Simulation summary

- tetragonal Ba2CuO2F2 [I4/mmm]: WC DOS near EF (about ±0.2 eV) 0.107 states/eV per atom
- cubic HgSnBi2 [Fm-3m], at 4.5 GPa: DFT-PBEsol (remark: doubtful) DOS near EF (about ±0.2 eV) 0.629 states/eV per atom, average Fermi velocity 8.683 10⁵ m/s
- cubic Hf3Sn [Pm-3n], on the lattice of Nb3Sn: DFT-HSE06 DOS near EF (about ±0.2 eV) 0.758 states/eV per atom
- trigonal SnV2S5Te [P3m1]: MS2 DOS near EF (about ±0.2 eV) 0.124 states/eV per atom, spin polarization near EF 70.67 %, largest local spin magnetic moment μ_spin 1.200 μ_B
- tetragonal Ta8Pb [I4/mmm]: r²SCAN+SOC DOS near EF (about ±0.2 eV) 0.994 states/eV per atom
- anti-CdI2-type Ti2O, -1% uniaxial strain along [1-100]: SCAN DOS near EF (about ±0.2 eV) 0.330 states/eV per atom, average Fermi velocity 4.196 10⁵ m/s
- hexagonal CeCuPb [P6_3/mmc]: TASK DOS near EF (about ±0.2 eV) 1.671 states/eV per atom, spin polarization near EF 93.95 %, largest local spin magnetic moment μ_spin 0.940 μ_B
- trigonal BaZrPd2Sb2 [P-3m1]: LAK DOS near EF (about ±0.2 eV) 0.429 states/eV per atom
- cubic La6C2InSb [Fm-3m]: DFT-HSE06 DOS near EF (about ±0.2 eV) 0.377 states/eV per atom, G_Hill 46.28 GPa, E_VRH 112.4 GPa, elastic stiffness c11 142.5 GPa, elastic stiffness c12 27.22 GPa, elastic stiffness c44 39.94 GPa
- hexagonal UCuGe [P-6m2]: rVV10 DOS near EF (about ±0.2 eV) 1.924 states/eV per atom, average Fermi velocity 0.879 10⁵ m/s, spin polarization near EF 79.28 %, largest local spin magnetic moment μ_spin 2.290 μ_B
- hexagonal Ni3Sb [P6_3/mmc]: DFT (LDA) DOS near EF (about ±0.2 eV) 0.783 states/eV per atom
- TiNb4 [C2/m], +0.8% uniaxial strain along [100]: DFT-HSE06 DOS near EF (about ±0.2 eV) 1.010 states/eV per atom, energy relative to the unstrained structure 0.492 meV/atom, σ (uniaxial, tension positive) 1.280 GPa